Relaxed structures from a DFT study of Sn on Ga's site at the perfect basal screw dislocation in GaN (P63mc)

They can include metastable forms and reference structures, such as a clean host or a free molecule. Learned potentials proposed many of the starting structures, and made any amorphous part.

The defect in the perfect supercell (Ga287N288Sn), relaxed in r2SCAN:
576
Lattice="16.5425 -15.5511 0 16.5425 15.5511 0 0 0 12.7345" pbc="T T T"
N 18.381 -13.511 0
Ga 14.698 -12.956 0
N 14.706 -11.007 0
N 20.224 -10.991 0
Ga 12.864 -10.369 0
Ga 18.381 -10.358 0
N 12.868 -8.418 0
N 18.381 -8.412 0
N 23.893 -8.417 0
Ga 9.194 -7.782 0
Ga 14.703 -7.772 0
Ga 20.22 -7.772 0
N 9.195 -5.829 0
N 14.706 -5.822 0
N 20.219 -5.822 0
N 25.731 -5.827 0
Ga 7.358 -5.194 0
Ga 12.868 -5.186 0
Ga 18.381 -5.183 0
Ga 23.893 -5.186 0
N 7.358 -3.239 0
N 12.869 -3.234 0
N 18.381 -3.231 0
N 23.892 -3.234 0
N 29.404 -3.237 0
Ga 3.709 -2.653 0
Ga 9.198 -2.599 0
Ga 14.707 -2.594 0
Ga 20.218 -2.593 0
Ga 25.729 -2.597 0
N 3.776 -0.68 0
N 9.199 -0.645 0
N 14.707 -0.642 0
N 20.218 -0.641 0
N 25.73 -0.644 0
N 31.246 -0.646 0
Sn 1.839 -0.017 0
Ga 7.369 -0.005 0
Ga 12.87 -0.004 0
Ga 18.381 -0.003 0
Ga 23.892 -0.004 0
Ga 29.395 -0.006 0
N 7.354 1.948 0
N 12.867 1.949 0
N 23.895 1.949 0
N 29.409 1.947 0
N 18.381 1.951 0
Ga 3.717 2.628 0
Ga 9.196 2.588 0
Ga 14.705 2.587 0
Ga 20.219 2.588 0
Ga 25.731 2.587 0
N 9.19 4.54 0
N 14.704 4.541 0
N 20.219 4.542 0
N 25.735 4.539 0
Ga 7.354 5.183 0
Ga 12.865 5.177 0
Ga 18.381 5.178 0
Ga 23.896 5.177 0
N 12.864 7.13 0
N 18.381 7.135 0
N 23.898 7.13 0
Ga 9.19 7.771 0
Ga 14.701 7.763 0
Ga 20.22 7.768 0
N 14.699 9.718 0
N 20.221 9.728 0
Ga 12.86 10.358 0
Ga 18.381 10.354 0
N 18.381 12.337 0
Ga 14.695 12.945 0
N 15.623 -13.602 1.592
Ga 17.441 -12.922 1.625
N 11.949 -11.011 1.592
N 17.459 -10.991 1.596
Ga 15.616 -10.357 1.593
Ga 21.144 -10.357 1.597
N 10.112 -8.42 1.592
N 15.623 -8.411 1.592
N 21.138 -8.411 1.593
Ga 11.949 -7.779 1.592
Ga 17.461 -7.772 1.592
Ga 22.977 -7.775 1.592
N 6.439 -5.831 1.592
N 11.95 -5.827 1.592
N 17.462 -5.822 1.592
N 22.975 -5.824 1.592
Ga 10.113 -5.19 1.592
Ga 15.624 -5.184 1.592
Ga 21.137 -5.184 1.592
Ga 26.648 -5.19 1.592
N 4.606 -3.246 1.601
N 10.113 -3.236 1.592
N 15.625 -3.232 1.592
N 21.137 -3.232 1.592
N 26.648 -3.236 1.592
Ga 6.448 -2.605 1.595
Ga 11.952 -2.596 1.592
Ga 17.462 -2.593 1.592
Ga 22.974 -2.595 1.592
Ga 28.483 -2.6 1.593
N 6.457 -0.649 1.598
N 11.952 -0.643 1.592
N 17.462 -0.641 1.592
N 22.974 -0.642 1.592
N 28.486 -0.645 1.593
Ga 4.645 0 1.625
Ga 10.117 -0.005 1.593
Ga 15.625 -0.003 1.592
Ga 21.137 -0.003 1.592
Ga 26.645 -0.005 1.592
Ga 32.111 0 1.614
N 4.597 1.948 1.591
N 10.11 1.948 1.592
N 26.651 1.948 1.591
N 15.624 1.95 1.591
N 21.138 1.95 1.591
Ga 6.446 2.593 1.594
Ga 11.95 2.587 1.592
Ga 17.462 2.588 1.591
Ga 22.975 2.587 1.592
Ga 28.486 2.589 1.592
N 6.434 4.542 1.592
N 11.946 4.539 1.592
N 17.462 4.542 1.591
N 22.977 4.54 1.592
Ga 10.11 5.179 1.592
Ga 15.623 5.177 1.592
Ga 21.139 5.177 1.591
Ga 26.652 5.179 1.592
N 10.107 7.131 1.592
N 15.623 7.132 1.592
N 21.14 7.133 1.591
Ga 11.945 7.768 1.592
Ga 17.461 7.767 1.592
Ga 22.98 7.765 1.592
N 11.944 9.722 1.592
N 17.46 9.728 1.592
Ga 15.613 10.347 1.593
Ga 21.146 10.347 1.598
N 15.61 12.305 1.594
Ga 17.445 12.897 1.617
N 0.869 -0.68 1.675
N 18.381 -13.602 3.183
Ga 14.695 -12.958 3.19
N 14.704 -11.009 3.184
N 20.218 -11.007 3.183
Ga 12.864 -10.369 3.184
Ga 18.383 -10.357 3.19
N 12.868 -8.418 3.184
N 18.381 -8.411 3.185
N 23.893 -8.418 3.184
Ga 9.193 -7.782 3.184
Ga 14.704 -7.774 3.185
Ga 20.22 -7.771 3.185
N 9.195 -5.829 3.184
N 14.706 -5.824 3.184
N 20.219 -5.822 3.184
N 25.73 -5.828 3.184
Ga 7.358 -5.194 3.186
Ga 12.868 -5.187 3.184
Ga 18.381 -5.183 3.184
Ga 23.893 -5.187 3.184
N 7.359 -3.239 3.186
N 12.869 -3.234 3.184
N 18.381 -3.232 3.183
N 23.892 -3.234 3.184
N 29.402 -3.239 3.185
Ga 3.681 -2.606 3.188
Ga 9.199 -2.599 3.185
Ga 14.707 -2.594 3.184
Ga 20.218 -2.593 3.184
Ga 25.729 -2.597 3.184
N 3.676 -0.646 3.182
N 9.201 -0.646 3.186
N 14.707 -0.642 3.184
N 20.218 -0.641 3.183
N 25.73 -0.644 3.184
N 31.228 -0.65 3.197
Ga 1.844 0 3.236
Ga 7.371 -0.005 3.192
Ga 12.87 -0.004 3.184
Ga 18.381 -0.003 3.183
Ga 23.892 -0.004 3.183
Ga 29.39 -0.005 3.191
N 7.355 1.947 3.185
N 12.867 1.949 3.184
N 23.894 1.949 3.183
N 29.406 1.947 3.184
N 18.381 1.95 3.183
Ga 3.68 2.596 3.187
Ga 9.196 2.588 3.185
Ga 14.705 2.587 3.183
Ga 20.219 2.587 3.183
Ga 25.731 2.587 3.184
N 9.19 4.54 3.184
N 14.704 4.54 3.183
N 20.219 4.541 3.183
N 25.734 4.54 3.184
Ga 7.355 5.182 3.185
Ga 12.866 5.177 3.184
Ga 18.381 5.177 3.183
Ga 23.896 5.177 3.184
N 12.864 7.13 3.184
N 18.381 7.132 3.183
N 23.898 7.13 3.184
Ga 9.189 7.771 3.184
Ga 14.701 7.765 3.185
Ga 20.221 7.763 3.185
N 14.7 9.719 3.186
N 20.221 9.718 3.186
Ga 18.384 10.346 3.191
Ga 12.86 10.357 3.185
N 18.386 12.304 3.194
Ga 14.692 12.945 3.191
N 15.623 -13.604 4.775
Ga 17.458 -12.957 4.782
N 11.948 -11.011 4.776
N 17.462 -11.008 4.776
Ga 15.622 -10.366 4.776
Ga 21.14 -10.367 4.777
N 10.112 -8.42 4.776
N 15.624 -8.416 4.775
N 21.137 -8.417 4.775
Ga 11.949 -7.779 4.776
Ga 17.461 -7.773 4.777
Ga 22.976 -7.778 4.776
N 6.436 -5.829 4.776
N 11.951 -5.827 4.776
N 17.462 -5.823 4.776
N 22.974 -5.826 4.775
Ga 10.113 -5.19 4.776
Ga 15.624 -5.184 4.776
Ga 21.137 -5.184 4.776
Ga 26.648 -5.19 4.776
N 4.599 -3.238 4.776
N 10.114 -3.237 4.776
N 15.625 -3.232 4.775
N 21.136 -3.233 4.775
N 26.647 -3.237 4.776
Ga 6.44 -2.601 4.777
Ga 11.952 -2.597 4.776
Ga 17.462 -2.593 4.775
Ga 22.974 -2.595 4.775
Ga 28.482 -2.6 4.777
N 0.911 -0.651 4.789
N 6.437 -0.646 4.775
N 11.952 -0.644 4.776
N 17.463 -0.641 4.775
N 22.974 -0.642 4.775
N 28.48 -0.646 4.779
Ga 4.604 -0.006 4.782
Ga 10.118 -0.005 4.778
Ga 15.626 -0.003 4.775
Ga 21.136 -0.003 4.775
Ga 26.643 -0.005 4.777
Ga 32.156 -0.005 4.782
N 4.595 1.947 4.774
N 10.111 1.948 4.776
N 15.624 1.95 4.775
N 21.137 1.95 4.775
N 26.65 1.948 4.776
Ga 6.437 2.589 4.776
Ga 11.95 2.587 4.776
Ga 17.462 2.587 4.775
Ga 22.975 2.587 4.775
Ga 28.485 2.588 4.777
N 6.433 4.54 4.775
N 11.947 4.54 4.776
N 17.462 4.54 4.775
N 22.977 4.54 4.775
Ga 10.11 5.179 4.776
Ga 15.623 5.176 4.776
Ga 21.139 5.176 4.776
Ga 26.651 5.179 4.776
N 10.107 7.131 4.776
N 15.622 7.13 4.776
N 21.14 7.13 4.776
Ga 11.945 7.768 4.776
Ga 17.46 7.764 4.777
Ga 22.978 7.767 4.776
N 11.943 9.722 4.776
N 17.459 9.718 4.777
Ga 15.62 10.355 4.777
Ga 21.142 10.357 4.777
N 15.621 12.311 4.776
Ga 17.458 12.944 4.783
N 18.382 -13.604 6.367
Ga 14.699 -12.962 6.367
N 14.705 -11.01 6.367
N 20.218 -11.01 6.367
Ga 12.865 -10.37 6.367
Ga 18.382 -10.366 6.367
N 12.868 -8.418 6.367
N 18.381 -8.416 6.367
N 23.893 -8.419 6.367
Ga 9.192 -7.782 6.367
Ga 14.705 -7.777 6.367
Ga 20.219 -7.775 6.367
N 9.194 -5.829 6.367
N 14.707 -5.825 6.367
N 20.218 -5.824 6.367
N 25.73 -5.828 6.367
Ga 7.357 -5.192 6.367
Ga 12.869 -5.187 6.367
Ga 18.381 -5.183 6.367
Ga 23.892 -5.187 6.367
N 7.356 -3.238 6.367
N 12.87 -3.235 6.367
N 18.381 -3.232 6.367
N 23.891 -3.235 6.367
N 29.405 -3.238 6.367
Ga 3.679 -2.603 6.367
Ga 9.196 -2.599 6.367
Ga 14.707 -2.594 6.367
Ga 20.218 -2.593 6.367
Ga 25.727 -2.597 6.367
N 3.676 -0.647 6.367
N 9.194 -0.645 6.367
N 14.708 -0.642 6.367
N 20.218 -0.641 6.367
N 25.727 -0.644 6.367
N 31.239 -0.647 6.367
Ga 1.839 -0.005 6.367
Ga 7.359 -0.006 6.367
Ga 12.871 -0.004 6.367
Ga 18.381 -0.003 6.367
Ga 23.89 -0.004 6.367
Ga 29.4 -0.006 6.367
N 7.353 1.947 6.367
N 12.868 1.948 6.367
N 18.381 1.95 6.367
N 23.893 1.948 6.367
N 29.407 1.947 6.367
Ga 3.678 2.59 6.367
Ga 9.193 2.587 6.367
Ga 14.706 2.586 6.367
Ga 20.219 2.586 6.367
Ga 25.73 2.587 6.367
N 9.19 4.539 6.367
N 14.704 4.54 6.367
N 20.219 4.539 6.367
N 25.734 4.54 6.367
Ga 7.353 5.18 6.367
Ga 12.866 5.177 6.367
Ga 18.381 5.176 6.367
Ga 23.895 5.177 6.367
N 12.864 7.13 6.367
N 18.382 7.13 6.367
N 23.897 7.131 6.367
Ga 9.189 7.77 6.367
Ga 14.702 7.766 6.367
Ga 20.22 7.766 6.367
N 14.701 9.721 6.367
N 20.22 9.721 6.367
Ga 12.862 10.358 6.367
Ga 18.382 10.353 6.367
N 18.383 12.309 6.367
Ga 14.697 12.949 6.367
N 0.911 -0.651 7.945
N 15.623 -13.604 7.959
Ga 17.458 -12.957 7.952
N 11.948 -11.011 7.959
N 17.462 -11.008 7.959
Ga 15.622 -10.366 7.958
Ga 21.14 -10.367 7.957
N 10.112 -8.42 7.959
N 15.624 -8.416 7.959
N 21.137 -8.417 7.959
Ga 11.949 -7.779 7.958
Ga 17.461 -7.773 7.957
Ga 22.976 -7.778 7.959
N 6.436 -5.829 7.958
N 11.951 -5.827 7.959
N 17.462 -5.823 7.959
N 22.974 -5.826 7.959
Ga 10.113 -5.19 7.958
Ga 15.624 -5.184 7.958
Ga 21.137 -5.184 7.958
Ga 26.648 -5.19 7.958
N 4.599 -3.238 7.958
N 10.114 -3.237 7.958
N 15.625 -3.232 7.959
N 21.136 -3.233 7.959
N 26.647 -3.237 7.958
Ga 6.44 -2.601 7.958
Ga 11.952 -2.597 7.958
Ga 17.462 -2.593 7.959
Ga 22.974 -2.595 7.959
Ga 28.482 -2.6 7.957
N 6.437 -0.646 7.959
N 11.952 -0.644 7.958
N 17.463 -0.641 7.959
N 22.974 -0.642 7.96
N 28.48 -0.646 7.955
Ga 4.604 -0.006 7.952
Ga 10.118 -0.005 7.957
Ga 15.626 -0.003 7.959
Ga 21.136 -0.003 7.959
Ga 26.643 -0.005 7.957
Ga 32.156 -0.005 7.952
N 4.595 1.947 7.96
N 10.111 1.948 7.958
N 15.624 1.95 7.959
N 21.137 1.95 7.959
N 26.65 1.948 7.958
Ga 6.437 2.589 7.958
Ga 11.95 2.587 7.958
Ga 17.462 2.587 7.959
Ga 22.975 2.587 7.959
Ga 28.485 2.588 7.957
N 6.433 4.54 7.959
N 11.947 4.54 7.959
N 17.462 4.54 7.959
N 22.977 4.54 7.959
Ga 10.11 5.179 7.958
Ga 15.623 5.176 7.959
Ga 21.139 5.176 7.959
Ga 26.651 5.179 7.959
N 10.107 7.131 7.959
N 15.622 7.13 7.958
N 21.14 7.13 7.958
Ga 11.945 7.768 7.958
Ga 17.46 7.763 7.958
Ga 22.978 7.767 7.958
N 11.943 9.722 7.958
N 17.459 9.718 7.957
Ga 15.62 10.355 7.958
Ga 21.142 10.357 7.957
N 15.621 12.311 7.958
Ga 17.458 12.944 7.952
Ga 14.695 -12.958 9.544
Ga 12.864 -10.369 9.55
Ga 18.383 -10.357 9.544
N 18.381 -8.411 9.55
Ga 14.704 -7.774 9.549
Ga 20.22 -7.771 9.549
Ga 7.358 -5.194 9.549
N 7.359 -3.239 9.547
N 29.402 -3.239 9.549
Ga 3.681 -2.606 9.546
Ga 9.199 -2.599 9.549
N 9.201 -0.646 9.548
N 31.228 -0.65 9.537
Ga 1.845 0 9.498
Ga 7.371 -0.005 9.542
Ga 29.39 -0.005 9.544
N 7.355 1.947 9.549
N 29.406 1.947 9.55
Ga 3.68 2.595 9.547
Ga 9.196 2.588 9.55
Ga 7.355 5.182 9.549
Ga 14.701 7.765 9.549
Ga 20.221 7.763 9.549
N 14.7 9.719 9.548
N 20.221 9.718 9.548
Ga 18.384 10.346 9.543
Ga 12.86 10.357 9.55
N 18.386 12.304 9.54
Ga 14.692 12.945 9.544
N 18.381 -13.602 9.55
N 14.704 -11.009 9.551
N 20.218 -11.007 9.552
N 12.868 -8.418 9.55
N 23.893 -8.418 9.55
Ga 9.193 -7.782 9.55
N 9.195 -5.829 9.55
N 14.706 -5.824 9.55
N 20.219 -5.822 9.55
N 25.73 -5.827 9.551
Ga 12.868 -5.187 9.55
Ga 18.381 -5.183 9.55
Ga 23.893 -5.187 9.55
N 12.869 -3.234 9.55
N 18.381 -3.232 9.551
N 23.892 -3.234 9.551
Ga 14.707 -2.594 9.551
Ga 20.218 -2.594 9.551
Ga 25.729 -2.597 9.55
N 3.676 -0.646 9.553
N 14.707 -0.642 9.551
N 20.218 -0.641 9.551
N 25.73 -0.644 9.551
Ga 12.87 -0.004 9.55
Ga 18.381 -0.003 9.551
Ga 23.892 -0.004 9.551
N 12.867 1.949 9.55
N 23.894 1.949 9.551
N 18.381 1.95 9.551
Ga 14.705 2.587 9.551
Ga 20.219 2.587 9.551
Ga 25.731 2.587 9.551
N 9.19 4.54 9.551
N 14.704 4.54 9.551
N 20.219 4.541 9.551
N 25.734 4.54 9.551
Ga 12.866 5.177 9.551
Ga 18.381 5.177 9.551
Ga 23.896 5.177 9.55
N 12.864 7.13 9.551
N 18.381 7.132 9.551
N 23.898 7.13 9.55
Ga 9.189 7.771 9.55
N 15.622 -13.602 11.141
Ga 17.441 -12.922 11.109
N 11.949 -11.011 11.143
N 17.459 -10.991 11.138
Ga 15.616 -10.357 11.141
Ga 21.144 -10.357 11.137
N 10.112 -8.42 11.142
N 15.623 -8.411 11.142
N 21.138 -8.411 11.141
Ga 11.949 -7.779 11.142
Ga 17.461 -7.772 11.142
Ga 22.977 -7.775 11.142
N 6.44 -5.831 11.142
N 11.95 -5.827 11.143
N 17.462 -5.822 11.143
N 22.975 -5.824 11.143
Ga 10.113 -5.19 11.142
Ga 15.624 -5.184 11.142
Ga 21.137 -5.184 11.143
Ga 26.648 -5.19 11.142
N 4.606 -3.246 11.133
N 10.113 -3.236 11.142
N 15.625 -3.232 11.142
N 21.137 -3.232 11.143
N 26.648 -3.236 11.142
Ga 6.448 -2.605 11.139
Ga 11.952 -2.596 11.142
Ga 17.462 -2.593 11.143
Ga 22.974 -2.595 11.143
Ga 28.483 -2.6 11.142
N 0.869 -0.68 11.06
N 6.457 -0.649 11.137
N 11.952 -0.643 11.142
N 17.462 -0.641 11.143
N 22.974 -0.642 11.143
N 28.486 -0.645 11.142
Ga 4.645 0 11.109
Ga 10.117 -0.005 11.142
Ga 15.625 -0.003 11.143
Ga 21.137 -0.003 11.143
Ga 26.645 -0.005 11.142
Ga 32.111 0 11.12
N 4.598 1.948 11.142
N 10.11 1.948 11.142
N 26.651 1.948 11.143
N 15.624 1.95 11.143
N 21.138 1.95 11.143
Ga 6.446 2.593 11.14
Ga 11.95 2.587 11.142
Ga 17.462 2.588 11.143
Ga 22.975 2.587 11.143
Ga 28.486 2.589 11.142
N 6.434 4.542 11.142
N 11.946 4.539 11.143
N 17.462 4.542 11.143
N 22.977 4.54 11.143
Ga 10.11 5.179 11.142
Ga 15.623 5.177 11.142
Ga 21.139 5.177 11.143
Ga 26.652 5.179 11.143
N 10.107 7.131 11.143
N 15.623 7.132 11.142
N 21.14 7.133 11.143
Ga 11.945 7.768 11.142
Ga 17.461 7.767 11.142
Ga 22.98 7.765 11.142
N 11.944 9.722 11.143
N 17.46 9.728 11.142
Ga 15.613 10.347 11.141
Ga 21.146 10.347 11.136
N 15.61 12.305 11.14
Ga 17.445 12.897 11.117
